First-principles data

compound, symmetry, system, functional, remark, principal component of A(¹⁴N) with the smallest absolute value [MHz], intermediate-magnitude principal value of the ¹⁴N hyperfine tensor [MHz], ¹⁴N hyperfine A-tensor eigenvalue with the largest absolute value [MHz], core-polarization contribution to the ¹⁴N isotropic hyperfine coupling constant [MHz]
wurtzite aluminium nitride, -, "complex formed by nitrogen-site oxygen and aluminum-site lithium, charge +1, spin 1, about Cs symmetry, nucleus: N with 3 Al at 1.89 to 1.92 Å and 1 Li at 2.17 Å, with the most spin, mean of 2 alike", DFT-HSE06, -, -7.36, -7.68, 44.1, -17.0
wurtzite gallium(III) nitride, "P63mc, #186", "gallium-site potassium, charge -1, spin 1/2, about Cs symmetry, nucleus: N with 4 Ga at 1.93 to 1.96 Å, 2.81 Å from the atom with the most spin, mean of 2 alike", DFT-HSE06, -, 2.66, 2.68, 9.80, -2.22
β-Si3N4, P63/m, "Pd on Si's site, charge -1, spin 3/2, about Cs symmetry, nucleus: N with 2 Si at 1.68 Å and 1 Pd at 2.03 Å, 2.03 Å from the atom with the most spin", DFT-HSE06, the ground state is unsure, 14.9, 18.0, 24.3, -3.93
BN, F-43m, "vacancy of B next to interstitial H, charge +1, spin 3/2, about C3v symmetry, nucleus: N with 4 B at 1.56 to 1.57 Å, 2.41 Å from the atom with the most spin, mean of 6 alike", DFT-HSE06, a state with opposed spins is lower; not HSE06's ground state, 1.27, 1.30, 4.80, -1.09